First-principles data

Calculations on CdPb4Te5 (space group R-3m) with LDA (remark: without LO-TO splitting) yield a highest zone-center phonon frequency of 120 cm-1. Calculations on ordered Mg0.2Zn0.8O (space group I-4m2) with HSE06 (remark: without LO-TO splitting) yield a highest zone-center phonon frequency of 632 cm-1. With LDA, we obtain for Cu3Au-type CdPt3 (+0.8% biaxial strain in the (001) plane) (remark: without LO-TO splitting) a highest zone-center phonon frequency of 204 cm-1. With r2SCAN, we obtain for CdCuMgPbTe4 (space group P2/m) (remark: without LO-TO splitting) a highest zone-center phonon frequency of 298 cm-1. With PET-OMat-S+D3(BJ) (machine-learned potential), we obtain for I3Sc (space group R-3) (+1.5% biaxial strain in the (0001) plane) (remark: without LO-TO splitting) a highest zone-center phonon frequency of 246 cm-1. Calculations on Cs4BaSr3Bi4 (space group I-42m) (+0.8% biaxial strain in the (001) plane) with PBEsol (remark: without LO-TO splitting) yield a highest zone-center phonon frequency of 131 cm-1. With PBEsol, we obtain for As2BaGa2O7 (space group R32) (remark: without LO-TO splitting) a highest zone-center phonon frequency of 934 cm-1. With PET-OMat-S (machine-learned potential), we obtain for Al2InP2Sb (space group Cm) (remark: without LO-TO splitting) a highest zone-center phonon frequency of 422 cm-1.